DFT results

When Lu12AsPS8 (Amm2) is calculated with r2SCAN, the atomic volume is 20.4 Å³/atom.

We ran PBEsol on ScGaN2 (R-3m) and found that its atomic volume is 10.3 Å³/atom.